Compound  Space group  Case  Method  Remark  E_f [eV]
In2GaAlP4  R3m  Ga_In^{0} (site 2 of 2), 32-atom simulation cell, with respect to the elemental phases  SevenNet-l3i5 (machine-learned potential)  -  -0.48
CuP2  P2_1/c  P_Cu^{0}, P-rich environment, 24 atoms per supercell  PBEsol  -  2.16
GeSe  -  neutral Ge vacancy in a sheet, 36-atom cell, Se-rich  SevenNet-0 (machine-learned potential)  -  -0.16
GaP  -  V_P^{0}, Ga-rich environment, 32 atoms per supercell  PBEsol  -  2.75
TaWS2Se2  P3m1  V_S^{0} (next to 3 W), 24-atom simulation cell, with respect to the elemental phases  PET-OMAD-S (machine-learned potential)  doubtful: it includes the strain energy of another functional's geometry  3.72
WC-type TaN  -  N_i^{0}, N-rich environment, 36 atoms per supercell  PET-MAD-S 1.6 (machine-learned potential)  -  4.08
BaTiO3  Pm  neutral O vacancy (next to 2 Ti), 30-atom cell, from the pure elements  PBE  -  5.40
AlN  -  V_N^{0}, N-rich chemical potentials, 48 atoms per supercell, biaxial ε_∥ = +2.4% in (0001)  MACE-MPA-0 (machine-learned potential)  -  5.31
AlB3N4  Pm  V_N^{0} (site 1 of 4), 32-atom simulation cell, with respect to the elemental phases  LDA  doubtful: it includes the strain energy of another functional's geometry  7.07
TiTa2Ge2Si4  C2  V_Ta^{0}, 27-atom simulation cell, with respect to the elemental phases  PET-OMAD-S (machine-learned potential)  -  3.40
Ge7Si3  R3m  Ge_Si^{0} (site 3 of 3), Ge-rich environment, 40 atoms per supercell  PBE  doubtful  0.07
SrGa2H2  P-3m1  V_Sr^{0}, 30-atom simulation cell, with respect to the elemental phases  PET-MAD-S 1.6 (machine-learned potential)  -  3.41